{"formula": "Al2NbO8V", "sg": "Pmma", "case": "(001) in-plane biaxial strain of +1.2%", "xc": "DFT-PBEsol", "remark": "doubtful", "average electron effective mass [mₑ]": 3.88}
{"formula": "C2Ga2MnV3", "sg": "P3m1", "xc": "WC", "magnetic moment [μB/atom]": 0.33}
{"formula": "BGaIn3Sb5", "sg": "R3m", "case": "-2% [0001] uniaxial strain", "xc": "DFT-r2SCAN", "D(E) averaged from about 0.2 eV below to about 0.2 eV above E_F [states/eV per atom]": 0.074, "strain energy E_s [meV per atom]": 3.753, "uniaxial tensile stress (negative in compression) [GPa]": -1.920}
{"formula": "Fe5In", "sg": "Cmmm", "xc": "MACE-MPA-0 (machine-learned potential)", "ΔH_f [eV/atom]": 0.16}
{"formula": "ZnAg7", "sg": "Fm-3m", "xc": "SevenNet-0 (machine-learned potential)", "G_H [GPa]": 14.49, "Young's modulus (Voigt–Reuss–Hill average) [GPa]": 41.20, "single-crystal elastic constant C11 [GPa]": 100.1, "single-crystal elastic constant C12 [GPa]": 80.95, "single-crystal elastic constant C44 [GPa]": 19.11, "Poisson's ratio from the Hill-averaged bulk and shear moduli": 0.421}
{"formula": "Ni4Pb4Y3", "sg": "Immm", "xc": "MACE-MPA-0 (machine-learned potential)", "ΔH_f [eV/atom]": -0.30}
{"formula": "Nb2SnMoSe8", "sg": "Pmm2", "xc": "PET-OMat-S (machine-learned potential)", "remark": "doubtful: it includes the strain energy of another functional's geometry", "ΔH_f [eV/atom]": -0.52}
{"formula": "C14H20MnN2O10", "sg": "P-1", "xc": "HSE06+D3(BJ)", "compression modulus [GPa]": 17}
{"formula": "ordered HgSn0.5Si0.5P2", "sg": "I-4", "xc": "PET-OMAD-S+D3(BJ) (machine-learned potential)", "ΔH_f [eV/atom]": -0.02}
{"formula": "ZrCoGe", "sg": "Pnma", "case": "+1% uniaxial strain along [010]", "xc": "HISS", "theoretical E_g [eV]": 0.00}
{"formula": "HgLiRbTe2", "sg": "I-4m2", "xc": "DFT (LDA)", "atomic volume [Å^3/atom]": 29.4}
{"formula": "GeO6PbS", "sg": "P312", "xc": "DD-RSH-CAM", "theoretical E_g [eV]": 5.49}